{"formula": "FeGe2", "sg": "P4_2/mnm", "xc": "PBE0", "calculated E_g (direct) [eV]": 1.999}
{"formula": "TeSe7O18", "sg": "R3", "xc": "r²SCAN", "remark": "doubtful: it includes the strain energy of another functional's geometry", "formation energy [eV atom⁻¹]": -0.67}
{"formula": "Cu2InAlO4", "sg": "P2/m", "xc": "r²SCAN", "formation energy [eV atom⁻¹]": -1.74}
{"formula": "ordered Ga0.5Al0.5N", "sg": "R-3m", "case": "[0001] axis strained by +2.25%, remaining dimensions unchanged", "xc": "B1WC", "calculated E_g (direct) [eV]": 3.589}
{"formula": "Sr2Fe2OS2Cl2", "sg": "I4/mmm", "xc": "r2SCAN+SOC", "magnetic moment [Bohr magnetons per atom]": 0.89}
{"formula": "CaTiCu2Ge", "sg": "I-4m2", "xc": "HISS", "cell volume per atom [A^3/atom]": 17.8}
{"formula": "A15 Nb3Rh", "case": "uniaxial strain ∥ [110]: -0.5%", "xc": "HSE06", "electronic density of states near the Fermi level (within about 0.2 eV) [states/eV per atom]": 0.388, "elastic strain energy [meV atom⁻¹]": 0.312, "σ (uniaxial, tension positive) [GPa]": -1.194}
{"formula": "BaLaNO", "sg": "R3m", "case": "(10-10) biaxial strain, ε = +0.5%", "xc": "AM05", "elastic strain energy [meV atom⁻¹]": 0.367, "average in-plane normal stress (+ tensile, − compressive) [GPa]": 0.606}
{"formula": "SrGa2SiN4", "sg": "I-42m", "xc": "M05-2X", "calculated E_g (direct) [eV]": 6.071}
{"formula": "PdAgN2", "sg": "P6_3/mmc", "xc": "HSE06", "cell volume per atom [A^3/atom]": 12.4}
{"formula": "HfSn2O6", "sg": "P-31m", "case": "uniaxial strain ∥ [0001]: -1.2%", "xc": "LDA", "lowest Γ-point phonon frequency excluding acoustic modes (imaginary reported as negative) [cm⁻¹]": 82.20}
{"formula": "Ba2Zn3Ag", "sg": "R-3m", "xc": "N12", "formation energy [eV atom⁻¹]": -0.06}